Simulation summary

Task: estimate the DFT-r2SCAN result for Bi3(TeO6)(BO3) (space group P63).
Answer: static permittivity 26.6

Task: estimate the r²SCAN and HSE06 result for hexagonal Ba3InRuIrO9 (space group P63mc, #186).
Answer: static permittivity 21.9